First-principles data

- ordered FeGa1.5Al1.5 (space group No. 10), +1% (001) biaxial strain: GGA-PBE (remark: doubtful) hole mass (harmonic mean over directions) 1.126 m_e
- ordered Sc0.5Ga0.25Al0.25N (space group No. 8): WC hole mass (harmonic mean over directions) 0.417 m_e
- Na5LiF6 (space group No. 12): GGA-PBE (remark: doubtful) hole mass (harmonic mean over directions) 2.574 m_e
- Ge6STe5 (space group No. 1), +1.5% biaxial (001) strain at constant perpendicular cell length: PW91 hole mass (harmonic mean over directions) 0.187 m_e
- Mo2SSe3, sheet, -1.5% biaxial strain in its plane: GGA-PBE hole mass (harmonic mean over directions) 0.657 m_e
- CuGaSSe (space group No. 25): r²SCAN hole mass (harmonic mean over directions) 0.277 m_e
- ordered CdSe0.25Te0.75 (space group No. 8): mBJ hole mass (harmonic mean over directions) 0.376 m_e
- ordered Mg0.5Cd0.5Te0.25Se0.75 (space group No. 160): GGA-PBEsol hole mass (harmonic mean over directions) 0.376 m_e, shear modulus (Hill average) 14.35 GPa, Young's modulus (Hill average) 39.00 GPa, elastic constant C11 69.98 GPa, elastic constant C12 36.24 GPa
- Na4Br3Cl (space group Pm-3m), at 0.5 GPa: GGA-PBEsol hole mass (harmonic mean over directions) 0.991 m_e
- BrF3 (space group No. 36), +3% axial strain in the [001] direction: DFT-LDA hole mass (harmonic mean over directions) 1.958 m_e
- ordered SrTi0.5Zr0.5O3 (space group No. 123): GGA-PBEsol (remark: doubtful) hole mass (harmonic mean over directions) 1.255 m_e
- Hf3Si5C8 (space group P-4): r²SCAN hole mass (harmonic mean over directions) 0.887 m_e
- In2GaAlO6 (space group P-6m2), -1.5% biaxial strain in the (0001) plane: PBE+D3 (remark: doubtful) hole mass (harmonic mean over directions) 2.082 m_e
- 15R-SiC (space group R3m), -1% biaxial strain in the (0001) plane: mBJ hole mass (harmonic mean over directions) 0.707 m_e [experiment: unstrained SiC (alpha, wurtzite, P63mc): hole mass 1 m_e (300 K)]
- PbLa2ZrO6 (space group R32): GGA-PBEsol hole mass (harmonic mean over directions) 2.135 m_e
- MgCd2HgTe4 (space group Cm): PBE+D3(BJ) hole mass (harmonic mean over directions) 0.174 m_e
- ordered Ge0.25Si0.75O2 (space group No. 5), +1.2% (001) biaxial strain: SCAN hole mass (harmonic mean over directions) 2.449 m_e
- ordered Hf0.25Ti0.75O2 (space group No. 71), +3.6% (001) biaxial strain: GFN1-xTB (tight binding) hole mass (harmonic mean over directions) 0.836 m_e, energy relative to the unstrained cell 25.69 meV/atom, mean in-plane stress, positive in tension 10.68 GPa
- GeC5 (space group No. 156), +1.2% (0001) biaxial strain: r²SCAN hole mass (harmonic mean over directions) 0.420 m_e, energy relative to the unstrained cell 4.650 meV/atom, mean in-plane stress, positive in tension 8.156 GPa
- SrTiO3 (space group No. 38): RPBE hole mass (harmonic mean over directions) 1.329 m_e
- SiCO4 (space group C2): GGA-PBE (remark: doubtful) hole mass (harmonic mean over directions) 4.215 m_e
- Mg3GeO4 (space group No. 8): DFT-LDA (remark: doubtful) hole mass (harmonic mean over directions) 1.847 m_e
- CuAgN2O4 (space group No. 8): r²SCAN (remark: doubtful) hole mass (harmonic mean over directions) 7.274 m_e
- ordered MgSi0.5Ge0.5O3 (space group No. 8): mBJ hole mass (harmonic mean over directions) 3.617 m_e
- chalcopyrite BeSiAs2: GGA-PBEsol hole mass (harmonic mean over directions) 0.218 m_e
- GaSc4InN6 (space group No. 12): GGA-PBEsol hole mass (harmonic mean over directions) 0.535 m_e
- Ga2GeSiO7 (space group No. 8): r2SCAN+D3(BJ)-ATM (remark: doubtful) hole mass (harmonic mean over directions) 2.109 m_e
- Zn3TeO6 (space group No. 146): r²SCAN hole mass (harmonic mean over directions) 1.907 m_e
- ordered W0.25Mo0.75Se2 (space group No. 25), under +1.2% shear between [100] and [010]: PBE+D3(BJ) hole mass (harmonic mean over directions) 0.904 m_e, energy relative to the unstrained cell 0.208 meV/atom, shear stress 0.275 GPa
- MgSiO3 (space group C2/m), +2% biaxial strain in the (001) plane: DFT-LDA (remark: doubtful) hole mass (harmonic mean over directions) 5.931 m_e
- ordered GaSe0.75S0.25 (space group No. 156), -4.5% (0001) biaxial strain: r2SCAN+D3(BJ) hole mass (harmonic mean over directions) 0.442 m_e, energy relative to the unstrained cell 44.87 meV/atom, mean in-plane stress, positive in tension -7.157 GPa
- spinel CdAl2Se4, fixed CdCr2Se4 cell: DFT-LDA hole mass (harmonic mean over directions) 0.550 m_e